Within HSE06 hybrid DFT, CdAl4As4Se in R3m is found to have a formation energy from the elements of -0.64 eV per atom.
Within rev-vdW-DF2, tetragonal Mg5Zn in P4/mmm, #123 (remark: doubtful: it includes the strain energy of another functional's geometry) is found to have a formation energy from the elements of 0.00 eV per atom.
CsNaPo in P4/nmm was studied in PET-MAD-S 1.6 (machine-learned potential), where its formation energy from the elements equals -1.11 eV per atom.
Fe4Si7Ge in Imm2 was studied in optPBE-vdW, where its formation energy from the elements equals -0.08 eV per atom.